diffusion of the interstitial H along the coincidence interface of Al-terminated θ-CuAl2(001) with Ta-terminated WC-type TaN(0001) (lattices matched 3:15 by surface cells, in-plane rotation 15°, TaN lattice strained to fit by 0.1% and -3.7%) was studied in DFT-r2SCAN (remark: this method missed its lab check; an idealized interface), where its ΔE_seg (reference: same defect in bulk CuAl2, negative = segregation favored) equals -0.35 eV.